Calculated properties

DFT (r2SCAN) run on Nb6NiSn2 (P-62m) finished: nearest neighbours (Nb–Ni) = 2.49 Å, nearest neighbours (Nb–Sn) = 2.87 Å
DFT (r2SCAN) run on La2SF4 (P42/mnm) finished: bulk over shear modulus = 2.65, longitudinal sound speed = 5.15 km/s, transverse sound speed = 2.58 km/s, mean sound speed = 2.90 km/s, Debye temperature = 342 K, minimum lattice thermal conductivity = 0.90 W/(m K)
DFT (r2SCAN) run on ScCo4Sn4Ge2 (I-42m) finished: quadrupole coupling size (Ge) = 83.5 MHz, highest NQR line (Ge) = 13.7 MHz
DFT (r2SCAN) run on ErPd2Ge (Pnma) finished: bulk modulus = 132 GPa
r2SCAN+U run on MgMnV4O12 (P1) finished: electron density of states mass = 6.1 m_e, effective density of conduction states at 300 K = 3.8e+20 per cm³, distance to the next conduction band of its spin = 0.07 eV, distance to the conduction bottom of the other spin = 0.30 eV, hole mass = 3.7 m_e, hole density of states mass = 3.8 m_e
DFT (r2SCAN) run on NbV3W (C2/m) finished: site moments (W) = -0.08 μB
DFT (r2SCAN) run on BaLaScO4 (I4mm) finished: energy above hull = 47 meV/atom, cohesive energy = 6.56 eV/atom, density = 5.96 g/cm³
r2SCAN+U run on CaLaCoO4 (I4mm) finished: field gradient Vzz (Ca) = -1.80 ×10²¹ V/m², field gradient's asymmetry (Ca) = 0.00, quadrupole coupling size (Ca) = 1.78 MHz, highest NQR line (Ca) = 0.381 MHz, field gradient Vzz (La) = -10.9 ×10²¹ V/m², field gradient's asymmetry (La) = 0.00
r2SCAN+SOC run on MgIBr (C2/m) finished: r2SCAN gap with the coupling = 4.22 eV
DFT (r2SCAN) run on BaSr(SeO4)2 (R-3) finished: electron mass (in the ab plane) = 0.55 m_e, electron mass (along c) = 0.60 m_e
DFT (r2SCAN) run on Sc2MgGaN (P4/mmm) finished: mean Bader basin volume (Sc) = 11.5 Å³, mean Bader basin volume (Mg) = 5.8 Å³, mean Bader basin volume (Ga) = 36.2 Å³, mean Bader basin volume (N) = 15.8 Å³
r2SCAN+U run on K3Co2F7 (C2) finished: mean Bader basin volume (K) = 18.6 Å³, mean Bader basin volume (Co) = 8.8 Å³, mean Bader basin volume (F) = 14.3 Å³
DFT (r2SCAN) run on BaCa3F8 (Pm-3m) finished: field gradient's asymmetry (F) = 0.00
r2SCAN+rVV10 run on TiBi4 (P4/mcc) finished: mean Bader charge (Ti) = 0.97 e, mean Bader charge (Bi) = -0.24 e
DFT (r2SCAN) run on TmMn2Ge2 (I4/mmm) (remark: metallic, and in good metals electrons carry most of the heat) finished: bulk over shear modulus = 1.82, longitudinal sound speed = 4.35 km/s, transverse sound speed = 2.45 km/s, mean sound speed = 2.72 km/s, Debye temperature = 311 K, minimum lattice thermal conductivity = 0.76 W/(m K)
DFT (r2SCAN) run on Sr3Ni6Si2P4 (Immm) finished: states at the Fermi level = 0.56 per eV per atom
DFT (r2SCAN) run on La2Ni4IrSb3 (P-4m2) finished: field gradient Vzz (La) = 1.71 ×10²¹ V/m², field gradient's asymmetry (La) = 0.51, quadrupole coupling size (La) = 8.49 MHz, highest NQR line (La) = 1.77 MHz
DFT (r2SCAN) run on Ho2Co3Si5 (C2/c) (remark: metallic, and in good metals electrons carry most of the heat) finished: bulk over shear modulus = 1.61, longitudinal sound speed = 6.10 km/s, transverse sound speed = 3.56 km/s, mean sound speed = 3.95 km/s, Debye temperature = 482 K, minimum lattice thermal conductivity = 1.2 W/(m K)
r2SCAN shifted to the HSE06 gap run on LiCd2GaS4 (I-42m) finished: refractive index at 589 nm (across c) = 2.31, refractive index at 589 nm (along c) = 2.33
r2SCAN+U run on V3O5F3 (Cc) finished: electron density of states mass = 2.0 m_e, effective density of conduction states at 300 K = 7.1e+19 per cm³, distance to the next conduction band of its spin = 0.25 eV, distance to the conduction bottom of the other spin = 0.66 eV, hole mass = 5.0 m_e, hole density of states mass = 6.7 m_e
DFT (r2SCAN) run on WFeRuIr (Pmmm) finished: plasma frequency = 4.08 eV, rms Fermi velocity = 3.81 ×10⁵ m/s, resistivity times mean free path = 12.6 ×10⁻¹⁶ Ω m², lowest plasma frequency = 3.64 eV, highest plasma frequency = 4.34 eV, resistivity times mean free path along best axis = 10.9 ×10⁻¹⁶ Ω m²
DFT (r2SCAN) run on LaPd2Al2 (I4/mmm) finished: volume = 20.0 Å³/atom
r2SCAN+rVV10 run on Rb3Ag2SnCl9 (P-3m1) finished: computed band gap with spin-orbit coupling = 0.00 eV
DFT (r2SCAN) run on Zn5Ga2Al (Pbam) finished: computed band gap = 0.00 eV